First-principles data

Compound, System, Functional, Remark, Result
AlI3 adsorbate on the (101) surface of α-cristobalite SiO2 with a single silanol coverage of 4.9 per nm², "coverage 0.61 × 10¹⁴ cm⁻², molecular state", r²SCAN+rVV10, "this method missed its lab check; counts from the monomer, though the vapour can be largely dimers", adsorption energy (negative if bound) -1.70 eV
low-density non-crystalline InGaZnO4 (mass density 5.24 g/cm³), "O atom (bonded to 2 Ga and 1 Zn; 2.50 Å from the defect) at an O vacancy holding one H (charge -1; as H on metal; the missing O was bonded to 1 In, 2 Ga and 1 Zn; nearest metals Zn at 1.6 Å, In at 2.0 Å, Ga at 2.3 Å, In at 3.2 Å and Ga at 3.4 Å)", r2SCAN meta-GGA, "not checked against measurements; a learned potential made the glass; it may ionize in a larger cell; metals trap two of the electrons, and in HSE06 such forms are almost never as stable as charge +1; without the cell's charged background, about 0.2 eV higher per unit of positive charge; with the core hole its sign may differ", initial-state O 1s binding-energy shift (relative to its element's mean in the defect-free film) 0.32 eV; initial-state O 1s binding-energy shift (relative to the same atom without the defect) 0.30 eV